monoclinic TaNbSi₂N₆ [#15] | r2SCAN | volume: 11.6 Å³ per atom
monoclinic CrTcOF₅(110) slab [#13] | r2SCAN+U | surface energy: 0.82 J/m²
monoclinic LaHfSbO₅ [#14] | r2SCAN+rVV10 | volume: 14.1 Å³ per atom
hexagonal Sr₂HfS₃ [#194] | r2SCAN+rVV10 | shear modulus: 49 GPa | Young's modulus: 123 GPa
monoclinic GaNbTe₃ [#5] | r2SCAN+rVV10 | density: 6.17 g/cm³ | energy above competing phases: 25 meV/atom | cohesive energy: 3.94 eV/atom | states at Fermi level: 0.09 per eV per atom
trigonal Al₂C [#164] | r2SCAN | formation energy: -0.11 eV per atom
monoclinic GdMo₅O₈ [#14] | r2SCAN+U | shear modulus: 57 GPa | Young's modulus: 146 GPa
tetragonal V₄Mn₃C₂ [#139] | r2SCAN | largest atomic moment: 2.64 μB | magnetisation: 0.46 T | size of the spin polarisation at Fermi level: 41 %